First-principles data

Crystal  Case  Theory  Remark  Desorption energy (E_des) of the etch product [eV]
surface-fluorinated α-Al2O3(0001), 10.2 F nm⁻²  reaction Al(NMe2)2* + F* → Al vacancy + AlF(NMe2)2(g) at a top Al atom (originally bonded to 3 F and 3 O), in a rebuilt form of the surface, 1.37 nm² cell  r2SCAN+rVV10  not checked against measurements; the starting site has a lower form; the surface has many rebuilt forms, and lower ones may exist  6.11
F-covered monoclinic HfO2(-111), 18.3 F atoms/nm²  reaction HfH* + 3 F* → Hf vacancy + HfHF3(g) at a top Hf atom (originally bonded to already come out onto the surface, 6.3 Å from its site, and has 6 F), in a rebuilt form of the surface, 1.31 nm² cell  r2SCAN+rVV10  not checked against measurements; the surface has many rebuilt forms, and lower ones may exist; the surface is metastable, as it has a lower form  2.75
fluorinated wurtzite ZnO(10-10) with 11.9 F/nm²  reaction Zn(C2H5)2* → Zn vacancy + Zn(C2H5)2(g) at a top Zn atom (originally bonded to 4 F and 1 O), 1.34 nm² cell  ωB97M-V//r2SCAN+rVV10  not checked against measurements; a state may be metastable; the surface is metastable, as it has a lower form  1.29
(11-20)-oriented α-AlF3  reaction AlCl* + 2 F* → Al vacancy + AlF2Cl(g) at a top Al atom (originally bonded to 5 F), 1.39 nm² cell  HSE06-D3(BJ)//r2SCAN+rVV10  not checked against measurements  3.88
β-ZrF4(100) with one added ZrF4 unit  reaction Zr(C2H5)2* + 2 F* → ZrF2(C2H5)2(g) at the added Zr atom (originally bonded to 6 F), 1.54 nm² cell  r2SCAN+rVV10  not checked against measurements  2.62
fluorine-passivated β-Ga2O3(010) with 11.6 fluorine atoms per nm²  reaction Ga(acac)* + 2 F* → Ga vacancy + GaF2(acac)(g) at a top Ga atom (originally bonded to 3 F and 2 O), 1.37 nm² cell  HSE06-D3(BJ)//r2SCAN+rVV10  not checked against measurements; the surface is metastable, as it has a lower form  4.36